Simulation summary

Cr at the Cu Σ3 (112)[1$\bar{1}$0] symmetric tilt GB (fcc), solute on the Cu site 2.0 Å away from the interface plane, boundary area of 0.63 nm² per solute atom
functional: r²SCAN
remark: this method missed its lab check
energy change on moving the solute from a substitutional site in bulk Cu to the segregation site: 0.08 eV